| crystal | symmetry | case | theory | remark | result |
|---|---|---|---|---|---|
| interstitial H in the subsurface region of the Ni-terminated δ-Ni2Si (100) surface | - | lattice axes b < a < c, H coverage 9.6 nm⁻² (5 atoms per cell), most weakly bound adatom in its most stable site up to 2.15 Å deep, other adatoms remaining on the surface | rev-vdW-DF2 | - | H local vibrational mode (LVM) frequency, lowest of three, host frozen 451 1/cm; wavenumber ν̃ of the second highest of three localised hydrogen vibrations in a static lattice 882 1/cm; frozen-host frequency of the hardest of the three vibrational modes of the hydrogen atom 1107 1/cm |
| Pb/graphene (single adatom) | - | - | transition-state theory on PBEsol with r2SCAN+rVV10's prefactor | the same calculation in r2SCAN+rVV10 missed its lab check on barriers; only a scale, as the barrier is under 3 kT | k_hop per path along the easiest direction (T = 25 °C) 2.6e+11 s⁻¹; k_hop per path along the easiest direction (T = 100 °C) 2.7e+11 s⁻¹; k_hop per path along the easiest direction (T = 250 °C) 2.7e+11 s⁻¹; k_hop per path along the easiest direction (T = 400 °C) 2.8e+11 s⁻¹ |
| rhenium cluster (n = 4) on a bare monoclinic-phase HfO2(-111) substrate | - | best structure from the search, no reaction with the substrate | r2SCAN+rVV10 | this method missed its lab check; rests on an intact structure that is metastable against reacting with the surface | E_b = [n E_adatom/slab − E_cluster/slab − (n − 1) E_slab]/n 2.73 eV; adatom detachment energy (one atom, final state an isolated adatom) 3.97 eV; excess energy per atom relative to the bulk metal 3.17 eV; per-atom atomisation energy of the adsorbed cluster into gas-phase atoms, leaving the clean slab 4.79 eV; E_frag (2 + 2 atoms, fragments adsorbed) 4.60 eV |
| one Sr atom on free-standing single-layer h-BN with an SW (55-77) defect | - | as adsorbed, bottom-side approach | r2SCAN+rVV10 | this method missed its lab check; the atom heals the defect | height relative to the layer mid-plane (negative below) -3.53 Å |
| amorphous GaZnO_x (Ga/Zn = 1/5) | - | O atom (bonded to 1 Ga and 2 Zn at 1.80 to 1.95 Å), defect-free quenched configuration #7 | LAK on r2SCAN geometries | such values missed their lab check; a learned potential made the glass | ¹⁷O quadrupole coupling C_Q (eQV_zz/h) 5.84 MHz |
| Bi solute at the Σ17 (530)[001] symmetrical tilt GB in bcc Mo | - | Mo substitutional site, 2.6 Å off the boundary plane, 1 solute/0.87 nm² | DFT (r2SCAN) | this method missed its lab check | impurity segregation energy with respect to the substitutional position in bulk Mo (negative = attractive) -0.22 eV |
| [La(C5H7O2)(OH)(H2O)4]⁺ in aqueous solution | - | distorted pentagonal bipyramidal, singlet, ligand bound by 2 carbonyl O; ligand, in any protonation state: acetylacetonate | ωB97M-V/SMD//B3LYP-D4 with no outer waters | - | IAO charge on La 1.65 e; intrinsic atomic orbital charge on the acetylacetonate ligand -0.57 e; average IAO charge per water ligand 0.13 e; OH ligand charge (IAO) -0.59 e; most positive H atomic charge (IAO) 0.426 e |
| unpassivated surface of amorphous InGaZnO4 | - | etch step COF2(g) → COF (on 1 Ga and 1 O) + F (on 2 Zn), with the surface's O-Ga and In-O formed (COF2 breaking its C-F bond), cell area 1.16 nm² | RPBE//r2SCAN+rVV10 | not checked against measurements; one patch of a glass that a learned potential made | reaction energy from separated reactants to product -0.57 eV |
| diffusion of the interstitial C along the coincidence interface of Al-terminated θ-CuAl2(001) with N-terminated WC-type TaN(0001) | - | surface cell ratio 3:15, misorientation 15°, ε1 = 0.1% and ε2 = -3.7% in TaN | RPBE | the same calculation in r2SCAN missed its lab check; an idealized interface; metastable, as the host can rebuild around the defect | defect segregation energy with respect to bulk CuAl2 (negative = bound) -0.47 eV |
| a C dangling bond (backed by three Si) with added F near the interface of SiO2 on 4H-SiC(11-20) | - | 0.9 Å into the 4H-SiC from interface 2 | hybrid DFT (HSE06) | one site in one model; the site was built around H, so may be tight; a lower structure may be missing; not checked against measurements | fluorine binding energy (> 0 if bound) relative to the interstitial 5.7 Å within 4H-SiC, E_F at the VBM of 4H-SiC 3.12 eV; E_b (positive = bound) vs. F_i at 5.7 Å depth in 4H-SiC, E_F = (E_V + E_C)/2 of 4H-SiC 3.44 eV |
| HfZrO4 | No. 65 | indium-for-hafnium substitution | hybrid DFT (HSE06) | - | displacement of In from the lattice site in charge state +1 0.20 Å |
| gas-phase protolysis MoH2(EtCp)2 + N2H4 → MoH2(NH2NH)(EtCp) + EtCpH | - | EtCpH: 1-ethylcyclopentadiene | r2SCAN-D4//ωB97X-D3(BJ) | the same calculation in ωB97M-V missed its lab check on transition metals' reaction enthalpies | H(products) − H(reactants) at 298 K 130.5 kJ mol⁻¹ |
| hydroxylated hexagonal La2O3(0001) surface with 10.0 OH/nm² | - | reaction O-H* + Ti(NMe2)4 → O-Ti(NMe2)3* + HNMe2 (first ligand exchange), 1.20 nm² supercell | transition-state theory on ωB97M-V//r2SCAN+rVV10 | r2SCAN+rVV10 missed its lab check on barriers | lg(k/s⁻¹), adsorbed state → TS, at 100 °C 10.0; lg(k/s⁻¹), adsorbed state → TS, at 200 °C 10.7; lg(k/s⁻¹), adsorbed state → TS, at 300 °C 11.2; lg(k/s⁻¹), adsorbed state → TS, at 400 °C 11.5 |
| Si-Si bond cleavage in Si(OH)3-SiH2SiH3 (a cluster model of silicon) by OH⁻ in aqueous solution | - | 1 M etchant, 3 more waters treated explicitly, associative channel | DLPNO-CCSD(T)/CBS//B3LYP-D4 plus ωB97M-V/SMD solvation | this method missed its lab check; the change with temperature is unreliable | base-10 logarithm of the per-bond Eyring rate in s⁻¹ at 80 °C and an etchant concentration of 1 mol L⁻¹ 4.8 |
| the reaction SiH4* → SiH3* + H* on Si-terminated IrSi(011) (axes b < a < c) precovered with 5.7 F per nm² | - | 1.57 nm² cell | rev-vdW-DF2 | the layer has a lower arrangement that the search missed; the saddle has no imaginary mode on a rigid slab; the surface itself rearranges; the layer rearranges into a lower form than its reference | silicon-hydrogen distance in the activated complex (bond being broken) 1.94 Å; Bader charge on the adsorbate in the transition state (net) 0.72 e |
| Al2SiO5 on GaN(0001) | - | N atom (bonded to 1 Ge at 1.81 Å and 3 Ga at 1.98 to 2.13 Å; bonded to the added Ge; 1.5 Å into the GaN from the interface at the Ga face (0001) of GaN) at a Ga dangling bond (backed by three N) with Ge in place of the Ga (charge +2; 1.3 Å into the GaN from the interface at the Ga face (0001) of GaN) in a stack | PBEsol ΔSCF on HSE06 geometries | atoms' shifts narrowly missed their lab check; one small model of the interface | N 1s core-level shift (CLS) referenced to the same atom in the defect-free cell 1.83 eV; N 1s binding-energy shift excluding final-state screening, vs. the same atom with no defect 2.04 eV; final-state term of ΔE_B(N 1s) relative to the same atom in the defect-free model -0.21 eV |